When trigonal ZnInHfN3 (P3m1) is calculated with DFT (r2SCAN), the V/N is 13 Å³/atom.
When cubic CuFeRh4O8 (F-43m) is calculated with r2SCAN+U, the V/N is 11 Å³/atom.
When triclinic Sr2MnOS3 (P1) is calculated with DFT (r2SCAN), the V/N is 23 Å³/atom.
When cubic Sc3BBi (Pm-3m) is calculated with DFT (r2SCAN), the V/N is 20 Å³/atom.
When tetragonal Pd7RhSe8 (P-4) is calculated with DFT (r2SCAN), the V/N is 20 Å³/atom.
When Ac4NiMn3O12 (R-3) is calculated with r2SCAN+U, the V/N is 12 Å³/atom.
When rhombohedral Ge3MoN4 (R3m) is calculated with DFT (r2SCAN), the V/N is 13 Å³/atom.
We ran r2SCAN+rVV10 on orthorhombic AgRuS3 (Pca21) and found that its V/N is 16 Å³/atom.
When orthorhombic ZnSbCl7 (Fddd) is calculated with r2SCAN+rVV10, the V/N is 25 Å³/atom.
When D03 Fe3Co (Fm-3m) is calculated with DFT (r2SCAN), the V/N is 11 Å³/atom.
We ran DFT (r2SCAN) on triclinic Y2CoTi2N5 (P-1) and found that its V/N is 11 Å³/atom.
We ran DFT (r2SCAN) on trigonal MoMn3Al2C2 (P3m1) and found that its V/N is 12 Å³/atom.